Ba2GaGeAs (Pmmn) by r2SCAN+rVV10 => ⟨V_Bader⟩(Ba) 29.1 Å³, ⟨V_Bader⟩(Ga) 22.3 Å³, ⟨V_Bader⟩(Ge) 35.8 Å³, ⟨V_Bader⟩(As) 39.9 Å³